Simulation summary

r2SCAN with HSE06 band edges run on AuGaS₂ [Cc, no. 9], sulfur vacancy (VS), Wyckoff position 4a (0.26, 0.17, 0.77) (remark: further charges may be stable) finished: unpaired-spin count for q = 0 = 0.00, unpaired-spin count for q = -1 = 1
r2SCAN+rVV10 with HSE06 band edges run on BaSnF₄ [P4/nmm, no. 129], fluorine vacancy (VF), Wyckoff 2c, x = 0.25, y = 0.25, z = 0.81 finished: unpaired-spin count for q = +1 = 0.00, unpaired-spin count for q = 0 = 1, unpaired-spin count for q = -1 = 0.00
r2SCAN with HSE06 band edges run on orthorhombic CaBi₂Ta₂O₉, tantalum vacancy (VTa) finished: unpaired-spin count for q = +3 = 0.00, unpaired-spin count for q = +1 = 0.00, unpaired-spin count for q = 0 = 1, unpaired-spin count for q = -1 = 2, unpaired-spin count for q = -2 = 1, unpaired-spin count for q = -3 = 0.00
r2SCAN with HSE06 band edges run on AgAlO₂ [P6₃/mmc, no. 194], aluminum vacancy (VAl) (remark: further charges may be stable) finished: unpaired-spin count for q = -2 = 1, unpaired-spin count for q = -3 = 0.00